First-principles data

r2SCAN + transition-state theory gives interstitial H in amorphous InGaZnO4 (cooled at 3 K/ps) (remark: a learned potential made the glass; the activation energy is too high, to judge by measurements) a sample-to-sample σ of the diffusion activation energy E_a(D), charge +1, temperature range 100–400 °C of 0.13 eV.